Calculated properties

Task: estimate the r2SCAN meta-GGA result for amorphous Ge9Se81S10 (remark: a learned potential made the glass).
Answer: static dielectric constant 8.054